Simulation summary

Formula  Symmetry  Case  Method  Remark  Result
MgO (magnesium oxide)  Fm-3m  iron atom occupying a magnesium lattice site (FeMg), in its lowest form at each charge  HSE06  the supercell may bias an open shell's anisotropy; not checked against measurements  minimum dE_f/dε over defect orientations for biaxial tensile strain in the (001) plane, charge state 0 -50 meV/%; (dE_f/dε_∥)_max over orientations, (001) biaxial strain, tension positive, q = 0 -16 meV/%; minimum ∂E_form/∂ε over orientations, uniaxial tension along [110] with lateral relaxation, charge state 0 -24 meV/%; strain sensitivity of the defect formation energy under [110] uniaxial tensile stress, signed maximum over orientations (q = 0) -8 meV/%
gas-phase reaction BMe2(NHMe) → BHMe2 + HN=CH2  -  -  transition-state theory on ωB97M-V//PBE0-D3(BJ)  not checked against measurements  log10[k∞(200 °C)/s⁻¹] -15.7; log10[k∞(300 °C)/s⁻¹] -10.7; log10[k∞(400 °C)/s⁻¹] -7.1
sinoite (disilicon dinitride oxide)  -  arsenic atom occupying a silicon lattice site (AsSi)  HSE06  a charge may not be stable; the carriers may be the host's own; the host's gap may be too narrow; this method missed its lab check  (4-/3-) charge transition level above the VBM 6.57 eV; (4-/3-) charge transition level below the CBM 0.03 eV
a-Al2O3 with a surface OH coverage of 7.2 per nm²  -  reaction [C6H5N]H* + Hf(NMe2)4 → [C6H5N]Hf(NMe2)3* + HNMe2 (Hf(NMe2)4 = tetrakis(dimethylamido)hafnium) at a full inhibitor layer of aniline (bound by aniline + OH* → C6H6N* + H2O; 4.5 per nm²), less one molecule per cell,, 1.11 nm² cell, gas at 10 Pa  transition-state theory on HSE06-D3(BJ)//r2SCAN+rVV10  not checked against measurements; one patch of a glass that a learned potential made; the slab has a lower form; with estimated vibrations  Arrhenius activation energy of the reaction from the adsorbed state at 250 °C 1.99 eV; log10 k_fwd (k_fwd in s⁻¹, adsorbed reactant) at 250 °C -10.2; log10 of the rate constant of the reverse reaction in s⁻¹ at 250 °C 8.9; log10 of the fraction of impinging molecules that react at 250 °C -22.3
amorphous form of InGaZnO4  -  O atom (bonded to 2 In and 1 Zn; 3.59 Å from the defect) at an O vacancy holding one H (charge -1; as H on metal; the missing O was bonded to 1 In, 2 Ga and 1 Zn; nearest metals Ga at 1.8 Å, Ga at 2.1 Å, In at 2.3 Å, Zn at 2.4 Å and In at 3.7 Å)  HSE06 on r2SCAN geometries  such values missed their lab check; a learned potential made the glass; metals trap two of the electrons, and in HSE06 such forms are almost never as stable as charge +1  C_Q (e²qQ/h) of ¹⁷O 5.16 MHz
hydrogenation of the surface acac ligand to Hacac* by H2O*, leaving OH*, on Ru(10-15)  -  Hacac: acetylacetone (enol), acac: acetylacetonate  r2SCAN+rVV10//rev-vdW-DF2  not checked against measurements  reaction energy with each species adsorbed separately -0.25 eV
inward diffusion of H at the Al/Ir-terminated IrAl(110) surface  -  2.0 H atoms/nm², from its most stable site up to 2.15 Å deep to that 2.15 to 4.3 Å deep  RPBE on rescaled rev-vdW-DF2 geometries  not checked against measurements  energy barrier for the entire pathway, neglecting zero-point vibrational energy 0.76 eV
amorphous SiO2 with 4.1 OH per nm²  -  reaction O-H* + SiH(NMe2)3 → O-SiH(NMe2)2* + HNMe2 (first ligand exchange), 1.45 nm² cell  r2SCAN+rVV10  not checked against measurements; one patch of a glass that a learned potential made  adsorption energy prior to reaction, negative for binding -1.26 eV; E(separated products) − E(separated reactants) -0.98 eV; reaction energy at the most stable site found, from separated reactants to separated products -1.40 eV; pre-desorption reaction energy, from separated reactants to adsorbed products -1.23 eV; energy required to desorb the gaseous product 0.25 eV
conversion of adsorbed Ti(CH3)2 and adsorbed hydrogen into adsorbed Ti(CH3) and adsorbed CH4 on N/Ti-terminated TiN(100)  -  -  optB88-vdW//rev-vdW-DF2  the same calculation in rev-vdW-DF2 missed its lab check; a lower minimum lies just before the saddle; only an estimate, as no saddle converged  reaction barrier referenced to the separately adsorbed reactants 0.52 eV
Sr substituting for Zr at the 180° domain wall on (010) in ferroelectric orthorhombic (Pca2_1) ZrO2  -  with the tetragonal pattern kept and the polar layers in register, charge -2, defect at (0, 0, 0) of the non-polar parent's cell, one defect per 54 Å² of wall  r2SCAN+rVV10  not checked against measurements; the periodic cell distorts the wall's potential step; uncorrected for its images' field, which can attract the wall  magnitude of the energy change of the defect from one domain to the other 0.000 eV
gas-phase reaction Al(CH2CHCH2)I2 → AlI + CH2CHCH2I  -  -  ωB97M-V//PBE0-D3(BJ)  not checked against measurements  298 K enthalpy of reaction 246.0 kJ/mol
180°-twisted PtS2 bilayer with AbC AcB stacking  -  sites lettered from the bottom, anions in capitals, doped by two symmetric gates, carriers at 300 K, atoms held fixed  LDA  not checked against measurements  fraction of carriers in layer 1 from the bottom at a hole density of 3×10¹³ cm⁻² 0.55; fraction of carriers in layer 2 from the bottom at a hole density of 3×10¹³ cm⁻² 0.45; fraction of carriers in layer 1 from the bottom at a hole density of 1×10¹³ cm⁻² 0.55; fraction of carriers in layer 2 from the bottom at a hole density of 1×10¹³ cm⁻² 0.45; fraction of carriers in layer 1 from the bottom at a hole density of 0.3×10¹³ cm⁻² 0.55; fraction of carriers in layer 2 from the bottom at a hole density of 0.3×10¹³ cm⁻² 0.45
single gas-phase pair of neutral In and Lu atoms  -  lowest electronic state found  scalar-relativistic r2SCAN  -  highest occupied molecular orbital energy at a separation of 2.6 Å -4.08 eV
P-substituted 2H-WSe2 (P63/mmc, 1.56% of Se replaced, N_P = 5.0×10²⁰ cm⁻³)  -  bulk layered crystal, periodic array of neutral dopants, at the undoped r2SCAN+rVV10 lattice, no spin-orbit coupling  TASK on r2SCAN+rVV10 geometries  the same calculation in HSE06 missed its lab check  calculated ΔEg on doping (host-like band edges) -0.071 eV
amorphous InGaZnO_x (In/Ga/Zn molar ratio 1/2/1)  -  O atom (bonded to 2 Ga and 2 Zn; 3.66 Å from the defect) at interstitial H (charge -1; as a hydroxyl; nearest metals Ga at 2.5 Å, Ga at 2.6 Å, Ga at 2.6 Å, In at 2.7 Å and Ga at 3.4 Å)  r²SCAN  such values missed their lab check; a learned potential made the glass; metals trap two of the electrons, and in HSE06 such forms are almost never as stable as charge +1; includes a lasting rearrangement of the glass  C_Q (e²qQ/h) of ¹⁷O -2.58 MHz; asymmetry parameter η of the electric field gradient tensor 0.48
diffusion of the Ni vacancy along the Σ5 (310)[001] symmetric tilt grain boundary in CsCl-type NiAl  -  -  RPBE  not checked against measurements  point-defect segregation energy from bulk NiAl (negative if exothermic) -0.06 eV
amorphous indium-zinc oxide (1:5 In:Zn)  -  Zn atom (neighbours O at 1.96, 2.02 and 2.03 Å; H at 1.66 Å; nearest metal Zn at 2.83 Å; 1.66 Å from the defect) at an O vacancy holding one H (charge +1; as H on metal; the missing O was bonded to 4 Zn; nearest metals Zn at 2.0 Å, Zn at 2.1 Å, Zn at 2.2 Å, Zn at 2.6 Å and Zn at 3.6 Å)  r2SCAN ΔSCF  not checked against measurements; a learned potential made the glass; includes a lasting rearrangement of the glass; without the cell's charged background, about 0.2 eV higher per unit of positive charge  Zn 2p XPS binding energy shift vs. the mean over Zn atoms in the defect-free film 0.30 eV
gaseous InMe(CF3)⁻  -  singlet, anion of: methyl(trifluoromethyl)indium  ωB97X-D3(BJ)  -  charge on the In atom from Hirshfeld population analysis (HPA) -0.08 e; Hirshfeld (stockholder) charge of the coordinated methyl group -0.39 e; total Hirshfeld charge of the CF₃ fragment -0.53 e
silicon dangling bond with three carbon back bonds near the interface between SiO2 and the polar surfaces of 4H-SiC  -  0.8 Å into the 4H-SiC from interface 1, the Si face, (0001), of 4H-SiC against SiO2  HSE06  one site in one model; this method failed its lab check  U_eff = E(q+1) + E(q−1) − 2E(q) at q = 0 1.33 eV
gas-phase reaction GeF4 + H2O → GeF3(OH) + HF  -  -  PBE0-D3(BJ)  not checked against measurements  molar enthalpy of reaction, Δ_rH_m, at 298 K 10.6 kJ/mol; reaction entropy at 298 K and 1 bar 20 J/(mol K)
gaseous Nb(NMe2)2⁺  -  triplet, cation of: bis(dimethylamido)niobium  ωB97X-D3(BJ)  -  centre-to-ligand Nb–N distance 1.894 angstrom; N-Nb-N bond angle 119 °
gas-phase reaction BiH2(OEt) → BiH3 + MeCHO  -  -  ωB97M(2)//PBE0-D3(BJ)  not checked against measurements  Δ‡H at 298 K (one step) 206.4 kJ/mol
zircon-type hafnium silicate  -  nitrogen–vacancy defect pair (NO–VO), charge +2, spin 1/2, about Cs symmetry, nucleus: Hf with 6 O at 2.00 to 2.21 Å and 1 N at 2.26 Å, 2.26 Å from the atom with the most spin  HSE06  -  ∫(ρ↑ − ρ↓) dV over the atom's Voronoi cell -0.012 electrons; site-projected net spin of s character (PAW sphere) -0.001 electrons; Np↑ − Np↓ in the atom's PAW sphere -0.001 electrons; atomic d spin population ρd (PAW sphere) -0.012 electrons
single gas-phase pair of neutral Cs and Os atoms  -  lowest electronic state found, relative to the separate atoms  scalar-relativistic CCSD(T)  not checked against measurements  pair interaction energy at an interatomic distance of 1.1 Å 214.7 eV
orthorhombic antimony selenide  Pnma  carbon atom occupying an antimony lattice site (CSb), on the 4c site with 5 Se neighbours at a mean 2.84 Å  HSE06  not checked against measurements  most positive stable charge 1 e; lowest stable charge state q -1 e
substitutional B at the Co site 0.9 Å below the Co/Si-terminated CoSi(100) surface  -  B relaxes off the site  RPBE on rescaled rev-vdW-DF2 geometries  the same calculation in rev-vdW-DF2 missed its lab check on pure metals; the clean slab may be magnetic  E_sub (B from BH3(g) − 3/2 H2(g), Co to FM bulk Co) 1.53 eV
normally bonded Si-Si pair near the interface between SiO2 and the (001) face of Si0.5Ge0.5 constrained to the Si in-plane lattice parameter  -  1.6 Å into the Si0.5Ge0.5 from interface 1, total charge 0, reaction: Si-Si + HF → Si-F + H-Si  r2SCAN + transition-state theory with a kT/h prefactor  one path at one site in one model; not checked against measurements  log10 of the ZPE-corrected forward rate constant in s⁻¹ at 125 °C -9.2; log10 of the ZPE-corrected forward rate constant in s⁻¹ at 400 °C 0.1
amorphous In-Ga-Zn oxide (In:Ga:Zn = 1:1:2)  -  In atom (bonded to 6 O at 2.07 to 2.33 Å), defect-free, quenched sample 4  LAK on r2SCAN geometries  such values missed their lab check, which had only other elements; a learned potential made the glass  ¹¹⁵In NQCC (C_Q) 196 MHz
AlMe2Cl adsorbed on fluorinated anatase TiO2(101), with 5.2 terminal F and 5.2 bridging F per nm²  -  coverage 0.86 per nm², intact  ωB97M-V//r2SCAN+rVV10  not checked against measurements; a bond of the surface opens  adsorption energy with respect to 1/2 (AlMe2Cl)2(g) -0.07 eV
HfN (hafnium nitride)  Fm-3m  platinum diffusing by the vacancy mechanism, on Hf's site, paired with a vacancy of Hf, rich limits set by the pure elements or spontaneous vacancies, ignoring other compounds  optB86b-vdW on r2SCAN geometries  the same calculation in r2SCAN missed its lab check; diffusion in real samples may be far faster  activation energy of diffusion with equilibrium vacancies, Hf-rich 4.56 eV; activation energy of diffusion with equilibrium vacancies, N-rich 2.90 eV
interstitial F in amorphous In-Ga-Zn oxide (In:Ga:Zn = 1:1:4)  -  mean over sites, Fermi level at the conduction band minimum, against ½F2  r²SCAN  a learned potential made the glass; not checked against measurements  formation energy at charge -1 -3.12 eV
an extra Cu atom in amorphous Ni50Ta50  -  relaxed from the largest voids, mean over sites  RPBE on r2SCAN geometries  the same calculation in r2SCAN missed its lab check; a learned potential made the glass; other atoms move most in some hops; single hops understate the barrier to diffusion  migration barrier of the lowest-energy single hop, relative to its starting site 1.44 eV